SCAN gives Pb3ZrHfSnO9 (Pm, No. 6) (remark: doubtful: it includes the strain energy of another functional's geometry) an excess enthalpy over a mechanical mixture of Amm2 Pb3ZrSn2O9 and Amm2 Pb3ZrHf2O9 of -4.183 meV atom⁻¹.